Simulation summary

Compound & Symmetry & Case & Theory & Remark & Result \\
\hline
CdSnO₃ & #155 & +1.5% biaxial strain in the (11-20) plane & DFT (PBE) & doubtful & reciprocal of the direction-averaged inverse hole effective mass 1.687 m_e \\
Ba₃Ti₂SnO₉ & #65 & -2.4% uniaxial strain along [100] & SevenNet-0 (machine-learned potential) & - & strain energy per atom 6.121 meV atom⁻¹; stress along the uniaxial loading direction (positive for tension) -6.036 GPa \\
InSbSe2Te & R3m & - & DFT-LDA & - & formation energy per atom -0.28 eV atom⁻¹ \\
CdHgZnSe₃ & #44 & - & Stillinger-Weber (force field) & - & bulk modulus B0 57 GPa \\